{"compound": "diffusion of the pair of substitutional Mg and a vacancy on Al sites along the Σ5 (310)[001] symmetric tilt grain boundary in CsCl-type IrAl", "method": "RPBE", "remark": "not checked against measurements", "segregation energy relative to the same defect in bulk IrAl (negative = favourable) [eV]": -0.06}